{"formula": "MoV₂", "sg": "I4/mmm", "xc": "DFT-r2SCAN", "real permittivity ε′ at 633 nm": -1.6, "optical dielectric constant (imaginary part, 633 nm)": 29}
{"formula": "IrFe₄Cr", "sg": "F-43m", "xc": "DFT-r2SCAN", "real permittivity ε′ at 633 nm": -2.8, "optical dielectric constant (imaginary part, 633 nm)": 23}
{"formula": "Zn₄HfSc", "sg": "Pmmm", "xc": "DFT-r2SCAN", "real permittivity ε′ at 633 nm": -5.1, "optical dielectric constant (imaginary part, 633 nm)": 14}
{"formula": "IrPtSr₂N₂", "sg": "Pmmm", "xc": "DFT-r2SCAN", "real permittivity ε′ at 633 nm": -0.68, "optical dielectric constant (imaginary part, 633 nm)": 4.4}
{"formula": "La₆SiSe₂S₃", "sg": "C2/m", "xc": "r2SCAN+rVV10", "real permittivity ε′ at 633 nm": 0.63, "optical dielectric constant (imaginary part, 633 nm)": 5.4}
{"formula": "CaPdAgGe2", "sg": "I-4m2", "xc": "DFT-r2SCAN", "real permittivity ε′ at 633 nm": -3.7, "optical dielectric constant (imaginary part, 633 nm)": 9.3}
{"formula": "Cu3Au", "sg": "P63/mmc", "xc": "DFT-r2SCAN", "real permittivity ε′ at 633 nm": -12, "optical dielectric constant (imaginary part, 633 nm)": 13}
{"formula": "GaPt₁₂Y₃", "sg": "P4/mmm", "xc": "DFT-r2SCAN", "real permittivity ε′ at 633 nm": 15, "optical dielectric constant (imaginary part, 633 nm)": 22}
{"formula": "SrCa6Ag2", "sg": "C2/m", "xc": "DFT-r2SCAN", "real permittivity ε′ at 633 nm": -9.3, "optical dielectric constant (imaginary part, 633 nm)": 4.8}
{"formula": "Sc3CBi", "sg": "Cmcm", "xc": "DFT-r2SCAN", "real permittivity ε′ at 633 nm": 7.8, "optical dielectric constant (imaginary part, 633 nm)": 11}
{"formula": "Pd3PtSb", "sg": "C2/m", "xc": "DFT-r2SCAN", "real permittivity ε′ at 633 nm": -5.5, "optical dielectric constant (imaginary part, 633 nm)": 16}
{"formula": "La2Ni4Sn3Ge", "sg": "P-4m2", "xc": "DFT-r2SCAN", "real permittivity ε′ at 633 nm": -1.6, "optical dielectric constant (imaginary part, 633 nm)": 14}
{"formula": "AlRuMnW", "sg": "F-43m", "xc": "DFT-r2SCAN", "real permittivity ε′ at 633 nm": 36, "optical dielectric constant (imaginary part, 633 nm)": 36}
{"formula": "Ho2Al3Si2", "sg": "C2/m", "xc": "DFT-r2SCAN", "real permittivity ε′ at 633 nm": 4.8, "optical dielectric constant (imaginary part, 633 nm)": 28}
{"formula": "TiHf₃Sc₄N₈", "sg": "R-3m", "xc": "DFT-r2SCAN", "real permittivity ε′ at 633 nm": -4.4, "optical dielectric constant (imaginary part, 633 nm)": 1.5}
{"formula": "La2Ir2Te", "sg": "P63/mmc", "xc": "r2SCAN+rVV10", "real permittivity ε′ at 633 nm": 13, "optical dielectric constant (imaginary part, 633 nm)": 19}